At the PBEsol level, SnHg2STe2 [P3m1] shows a density of states N(E) averaged over approximately E_F ± 0.2 eV of 0.073 states/eV per atom, a modulus of rigidity (Hill average) of 11.96 GPa, a Hill Young's modulus E_H of 32.13 GPa, an elastic stiffness coefficient c11 of 66.74 GPa, an elastic stiffness coefficient c12 of 44.24 GPa and an elastic stiffness coefficient c13 of 14.97 GPa.
At the HSEsol level, IrCu4Al5 [P4/mmm] shows a density of states N(E) averaged over approximately E_F ± 0.2 eV of 0.238 states/eV per atom.
According to HSE06, Mn2SbBi [R-3m] has a density of states N(E) averaged over approximately E_F ± 0.2 eV of 0.257 states/eV per atom, a spin polarization P close to the Fermi level of 55.41 % and a max. atomic spin moment m_s of 4.464 μ_B.
According to AM05, PbSi7C2 [Imm2] has a density of states N(E) averaged over approximately E_F ± 0.2 eV of 0.215 states/eV per atom.